{"compound": "cadmium metaphosphate", "space_group": "P-31m, trigonal", "method": "SCAN+rVV10", "electron band mass [m0]": 0.38}
{"compound": "ZrTi3Si4", "space_group": "Pm, monoclinic", "method": "rMS-RPBEl", "electronic density of states near the Fermi level (within about 0.2 eV) [states/eV per atom]": 0.289}
{"compound": "CaNiCu4", "space_group": "P-6m2", "method": "SevenNet-0 (machine-learned potential)", "V/N [Å^3/atom]": 14.8}
{"compound": "Sc3Rh3FeCo2Cd3", "space_group": "Imm2", "method": "PET-OMat-S (machine-learned potential)", "formation enthalpy [eV per atom]": -0.25}
{"compound": "Sr2AgIn3", "space_group": "Cm, monoclinic", "method": "r²SCAN", "theoretical energy gap [eV]": 0.00}
{"compound": "Be2Hg2STe3", "space_group": "Pmm2, orthorhombic", "method": "BLYP+D4", "formation enthalpy [eV per atom]": -0.31}
{"compound": "Ti3S4Se2", "space_group": "P3m1, trigonal", "system": "at the lattice parameters of Hf3S4Se2", "method": "r2SCAN+D3(BJ)", "theoretical energy gap [eV]": 0.26}
{"compound": "In2Ge2Ga2Te5Se", "space_group": "Amm2, orthorhombic", "method": "WC", "remark": "doubtful: it includes the strain energy of another functional's geometry", "formation enthalpy [eV per atom]": -0.22}
{"compound": "AsSeCl", "space_group": "P3m1, trigonal", "system": "biaxially strained by +1.5% in the (0001) plane", "method": "r2SCAN+D3(BJ)", "remark": "without LO-TO splitting", "highest-frequency Γ mode without LO–TO splitting [1/cm]": 272}
{"compound": "SiC", "space_group": "P42/mnm", "system": "-1% uniaxial strain along [100]", "method": "GGA-PBEsol", "elastic strain energy [meV/atom]": 1.034, "uniaxial stress σ (positive in tension) [GPa]": -2.997}
{"compound": "CuGaGe", "space_group": "F-43m, cubic", "method": "OFR2", "theoretical energy gap [eV]": 0.00}
{"compound": "BaScSiF", "space_group": "P4/nmm, tetragonal", "system": "biaxially strained by +1.5% in the (100) plane", "method": "GGA-PBEsol", "V/N [Å^3/atom]": 24.7}